First-principles data

formula  theory  remark  adsorption energy from the free atom (negative if bound) [eV]
individual Cr atom on the (100) surface of Ag  RPBE  the same calculation in r2SCAN+rVV10 missed its lab check on metal adatoms  -1.631
a single Co adatom on Au(100)  RPBE  the same calculation in r2SCAN+rVV10 missed its lab check on metal adatoms  -2.918
a single P adatom on monolayer h-BN  HSE06+D3(BJ)//r2SCAN+rVV10  not checked against measurements; functionals disagree on its spin  -0.171
individual In atom on the (101̄0) surface of Ru  r2SCAN+rVV10  this method missed its lab check on metal adatoms; the slab's magnetism may be an artefact  -4.062
a single Pb adatom on Mo(110)  RPBE  the same calculation in r2SCAN+rVV10 missed its lab check on metal adatoms  -3.487
single Si adatom on Si(100)-(2×1), with one H on each dimer atom  GGA-PBEsol  not checked against measurements; the adatom is metastable, as it's lower once it enters or rearranges the surface; it has partly or wholly broken a bond of the surface  -3.109
individual S atom on the (0001) surface of Re  RPBE  not checked against measurements  -5.326
single Sn adatom on a bare wurtzite ZnO (101̄0) slab  HSE06+D3(BJ)//r2SCAN+rVV10  the same calculation in r2SCAN+rVV10 missed its lab check on metal adatoms; the adatom is metastable, as it's lower once it enters or rearranges the surface  -2.512
individual copper atom adsorbed on the (0001) surface of titanium under an equibiaxial compressive strain of 3%  GGA-PBEsol  the same calculation in r2SCAN+rVV10 missed its lab check on metal adatoms; the program warned about an electronic state; the clean slab's structure differs between functionals  -3.992
a single Co adatom on graphene under 1.5% of biaxial tension  GGA-PBEsol  the same calculation in r2SCAN+rVV10 missed its lab check on metal adatoms; functionals disagree on its spin  -1.954
Ge adatom on bare GaAs(110)  rev-vdW-DF2  not checked against measurements  -2.743
individual iridium atom adsorbed on the (111) surface of platinum under an equibiaxial compressive strain of 1.5%  RPBE  the same calculation in r2SCAN+rVV10 missed its lab check on metal adatoms  -4.079
isolated Os adatom on a 1T-ZrS₂ monolayer  HSE06+D3(BJ)//r2SCAN+rVV10  the same calculation in r2SCAN+rVV10 missed its lab check on metal adatoms  -5.185
single S adatom on bare CoSi2(111), ending in a Si-Co-Si trilayer  rev-vdW-DF2  not checked against measurements  -4.379
Hf monomer on monolayer MoTe₂  GGA-PBEsol  the same calculation in r2SCAN+rVV10 missed its lab check on metal adatoms; a closer site of lower spin may have been missed; the adatom is metastable, as it's lower once it enters or rearranges the surface  -2.392
single W adatom on Cu(111) with Ag in a quarter of its top layer  GGA-PBEsol  the same calculation in r2SCAN+rVV10 missed its lab check on metal adatoms; the added element's arrangement is assumed  -3.824
individual Y atom on the (100) surface of Pd  r2SCAN+rVV10  this method missed its lab check on metal adatoms; the slab's magnetism may be an artefact  -7.249
individual Nb atom on the (111) surface of Ir  RPBE  the same calculation in r2SCAN+rVV10 missed its lab check on metal adatoms  -6.581
a single Au adatom on Co(0001) under 1.5% of biaxial tension  r2SCAN+rVV10  this method missed its lab check on metal adatoms  -3.620
single aluminum adatom on aluminum (111) with palladium on a quarter of the top-layer lattice sites  RPBE  the same calculation in r2SCAN+rVV10 missed its lab check on metal adatoms; the added element's arrangement is assumed  -2.823
O adatom on bare InP(110)  r2SCAN+rVV10  not checked against measurements  -4.541
a single Pt adatom on monolayer WS2 under 1.5% of biaxial tension  HSE06+D3(BJ)//r2SCAN+rVV10  the same calculation in r2SCAN+rVV10 missed its lab check on metal adatoms  -2.824
a single F adatom on bare RuO2(110)  rev-vdW-DF2  not checked against measurements  -4.198
a single Co adatom on two layers of pseudomorphic Co on Rh(111)  RPBE  the same calculation in r2SCAN+rVV10 missed its lab check on metal adatoms; it's partly embedded in the top layer; the added element's arrangement is assumed  -3.501
single Re adatom on clean NiSi(010) (Pnma setting with b as the shortest axis)  r2SCAN+rVV10  this method missed its lab check on metal adatoms; probably depends on the cell's size; the thin slab distorts; the surface is metastable, as it has a lower form  -7.009
individual Au atom on the (110) surface of Nb  r2SCAN+rVV10  this method missed its lab check on metal adatoms  -4.452
isolated In adatom on a 1T-PtSe₂ monolayer  rev-vdW-DF2  the same calculation in r2SCAN+rVV10 missed its lab check on metal adatoms  -1.817
a single Ir adatom on Ni(111) under 1.5% of biaxial tension  r2SCAN+rVV10  this method missed its lab check on metal adatoms  -5.295
a single Pd adatom on bare β-Mo2N(001)  rev-vdW-DF2  the same calculation in r2SCAN+rVV10 missed its lab check on metal adatoms  -4.179
individual Au atom on the (0001) surface of Os  r2SCAN+rVV10  this method missed its lab check on metal adatoms  -3.784
a single Mg adatom on monolayer 1T-SnS2  GGA-PBEsol  the same calculation in r2SCAN+rVV10 missed its lab check on metal adatoms  -2.265
a single W adatom on one layer of pseudomorphic Mo on Ta(110)  GGA-PBEsol  the same calculation in r2SCAN+rVV10 missed its lab check on metal adatoms; the added element's arrangement is assumed  -7.172